Computed values

Compound, Space group, System, Method, Static relative permittivity, experiment
gittinsite (ZrCaSi2O7), -, -, r2SCAN+D3(BJ), 10.8, -
Al2Li2Se3Te, C2, -, GGA-PBEsol, 7.9, -
zinc-blende boron phosphide, -, "uniaxial ε_[110] = +2%, ε_⊥ = 0", BLYP, 8.9, "unstrained BP (zincblende, F-43m): static permittivity 11 (300 K)"
Ti2PtNiGe2, R3m, -2% uniaxial strain along [0001], r²SCAN, 24.9, -